{"formula": "HfZrO4 (HZO)", "sg": "P21, monoclinic", "case": "K(i) center, ordered alloy", "xc": "DD-RSH-CAM", "remark": "a lower state may be missing; the carriers may be the host's own; this method missed its lab check on levels", "spectral width of the emission at T = 300 K (h⁺ capture, initial q = 0) [eV]": 0.72}
{"formula": "HfSiO4", "sg": "I41/amd", "case": "Fe on Si's site", "xc": "DD-RSH-CAM", "remark": "this method missed its lab check on levels", "spectral width of the emission at T = 300 K (h⁺ capture, initial q = -2) [eV]": 0.75}
{"formula": "MgZn3Se4", "sg": "P-43m, cubic", "case": "Sb(Mg) center, ordered alloy", "xc": "DFT-HSE06", "photoluminescence linewidth at 300 K for recombination of a conduction-band electron with the defect in charge state +2 [eV]": 0.33}
{"formula": "GaAlSb2", "sg": "P-4m2, tetragonal", "case": "vanadium-on-gallium substitution, ordered alloy", "xc": "DD-RSH-CAM", "remark": "this method missed its lab check on levels", "photoluminescence linewidth at 300 K for recombination of a conduction-band electron with the defect in charge state 0 [eV]": 0.22}
{"formula": "c-boron nitride", "case": "Ir(B) center", "xc": "DFT-HSE06", "photoluminescence linewidth at 300 K for recombination of a conduction-band electron with the defect in charge state +1 [eV]": 0.59}
{"formula": "rhombohedral perovskite lanthanum aluminate", "case": "Mo(Al) center", "xc": "DD-RSH-CAM", "photoluminescence linewidth at 300 K for recombination of a conduction-band electron with the defect in charge state +2 [eV]": 0.76}
{"formula": "Ge4Se3S", "sg": "P-1", "case": "Mo on Ge's site, an ordered alloy, on the 2i site with 1 S + 2 Se neighbours at a mean 2.53 Å", "xc": "DFT-HSE06", "spectral width of the emission at T = 300 K (h⁺ capture, initial q = 0) [eV]": 0.28}
{"formula": "argutite (germanium dioxide)", "case": "Fe(Ge) center", "xc": "DFT-HSE06", "remark": "this method missed its lab check on levels", "photoluminescence linewidth at 300 K for recombination of a conduction-band electron with the defect in charge state +1 [eV]": 0.56}
{"formula": "rhombohedral barium titanate", "sg": "R3m, rhombohedral", "case": "La(Ba) center", "xc": "DFT-HSE06", "remark": "not converged with the cell's size; this method missed its lab check on levels", "spectral width of the emission at T = 300 K (h⁺ capture, initial q = 0) [eV]": 0.71}
{"formula": "zincblende aluminum phosphide", "sg": "F-43m, cubic", "case": "Pd(Al) center", "xc": "DFT-HSE06", "photoluminescence linewidth at 300 K for recombination of a conduction-band electron with the defect in charge state 0 [eV]": 0.26}
{"formula": "InAlP2", "sg": "P-4m2, tetragonal", "case": "Pb(Al) center", "xc": "DD-RSH-CAM", "remark": "this method missed its lab check on levels", "spectral width of the emission at T = 300 K (h⁺ capture, initial q = 0) [eV]": 0.30}
{"formula": "Al4Sb3As", "sg": "P-43m, cubic", "case": "P(Al) center, ordered alloy", "xc": "DFT-HSE06", "photoluminescence linewidth at 300 K for recombination of a conduction-band electron with the defect in charge state +1 [eV]": 0.24}
{"formula": "zincblende zinc sulfide", "sg": "F-43m, cubic", "case": "Ba(Zn) center", "xc": "DFT-HSE06", "remark": "a charge may not be stable", "photoluminescence linewidth at 300 K for recombination of a conduction-band electron with the defect in charge state +1 [eV]": 0.47}
{"formula": "MgZnSe2", "sg": "P-4m2, tetragonal", "case": "Cr(Mg) center, ordered alloy", "xc": "DD-RSH-CAM", "remark": "this method missed its lab check on levels", "photoluminescence linewidth at 300 K for recombination of a conduction-band electron with the defect in charge state +1 [eV]": 0.39}
{"formula": "C-type scandium oxide", "case": "Ta(Sc) center, Wyckoff position 24d, coordinated by 6 O at an average distance of 2.12 Å", "xc": "DD-RSH-CAM", "spectral width of the emission at T = 300 K (h⁺ capture, initial q = +1) [eV]": 0.77}
{"formula": "wurtzite BeO", "sg": "P63mc", "case": "Pt on Be's site", "xc": "DFT-HSE06", "photoluminescence linewidth at 300 K for recombination of a conduction-band electron with the defect in charge state 0 [eV]": 0.95}
{"formula": "Al7BN8", "sg": "Cm, monoclinic", "case": "Si(i) center, ordered alloy", "xc": "DFT-HSE06", "remark": "a lower state may be missing; not converged with the cell's size; this method missed its lab check on levels", "spectral width of the emission at T = 300 K (h⁺ capture, initial q = +1) [eV]": 0.75}
{"formula": "Mg3CdTe4", "sg": "P-43m", "case": "vanadium (V, which isn't a vacancy) on Mg's site, an ordered alloy", "xc": "DD-RSH-CAM", "remark": "this method missed its lab check on levels", "photoluminescence linewidth at 300 K for recombination of a conduction-band electron with the defect in charge state +1 [eV]": 0.35}
{"formula": "InAl3P4", "sg": "P-43m", "case": "Co on Al's site, an ordered alloy", "xc": "DFT-HSE06", "remark": "this method missed its lab check on levels", "photoluminescence linewidth at 300 K for recombination of a conduction-band electron with the defect in charge state 0 [eV]": 0.24}
{"formula": "InAl7N8", "sg": "Cm", "case": "vanadium (V, which isn't a vacancy) on In's site, an ordered alloy", "xc": "DFT-HSE06", "remark": "this method missed its lab check on levels", "spectral width of the emission at T = 300 K (h⁺ capture, initial q = 0) [eV]": 0.64}
{"formula": "rhombohedral bismuth selenide", "case": "Nb(Bi) center", "xc": "DFT-HSE06", "remark": "this method missed its lab check on levels", "spectral width of the emission at T = 300 K (h⁺ capture, initial q = +1) [eV]": 0.26}
{"formula": "ferroelectric lithium tantalate", "sg": "R3c, rhombohedral", "case": "Pt(Ta) center", "xc": "DFT-HSE06", "remark": "a charge may not be stable", "photoluminescence linewidth at 300 K for recombination of a conduction-band electron with the defect in charge state 0 [eV]": 0.68}
{"formula": "zincblende cadmium telluride", "case": "Sb(Cd) center", "xc": "DFT-HSE06", "spectral width of the emission at T = 300 K (h⁺ capture, initial q = 0) [eV]": 0.42}
{"formula": "Ga3AlP4", "sg": "P-43m, cubic", "case": "Bi(Ga) center, ordered alloy", "xc": "DFT-HSE06", "photoluminescence linewidth at 300 K for recombination of a conduction-band electron with the defect in charge state +1 [eV]": 0.24}